Simulation summary

HSE06 predicts that a neutral Rh-on-Ge antisite (site 3 of 3) in Sr2Rh3PdGe4 (space group P-4m2) (30-atom cell, from the pure elements) (remark: doubtful: it includes the strain energy of another functional's geometry) has a formation energy of 1.8 eV.
HSE06 predicts that the (100) surface of Ta5Pt (space group C2/m) (4.8 Å film) (remark: doubtful: it includes the strain energy of another functional's geometry) has a surface energy of 3.5 J/m2.
PBEsol predicts that the tetragonal Sr3BiS4(100) surface (space group No. 139) (film 9.0 angstroms in thickness) has a density of states within about 0.2 eV of the Fermi level of 0.134 states/eV per atom.
HISS gives tetragonal Cu2CoBr4 (space group No. 121) a hole mass (harmonic mean over directions) of 0.979 m_e and a largest spin moment on one atom of 2.699 μB.